formula	symmetry	system	experiment	functional	result
high-temperature clinoenstatite (magnesium metasilicate)	-	+1% uniaxial strain along [100]	unstrained MgSiO3 (phase not stated): density 3.19 g/cm³ (monoclinic)	PBE	lattice constant a 10.29 Å; lattice constant b 8.805 Å; lattice constant c 5.372 Å; density 2.982 g/cm³; mean distance to the nearest neighbour 1.711 Å; shortest distance from O to its first shell of neighbours 1.609 Å
ZrWO5	Pm	+1% biaxial strain in the (001) plane	-	r2SCAN	hole mass (harmonic mean over directions) 2.003 m_e; energy relative to the unstrained cell 2.288 meV/atom; mean in-plane stress, positive in tension 2.992 GPa
ZnCd₂MgO₄	P3m1, trigonal	-	-	PW91	theoretical smallest direct gap 0.197 eV
VNbTi₂O₈	Cm, monoclinic	+2% biaxial strain in the (001) plane, other dimensions held	-	PBEsol	largest spin moment on one atom 1.403 μB; energy relative to the unstrained cell 11.53 meV/atom; mean in-plane stress, positive in tension 7.635 GPa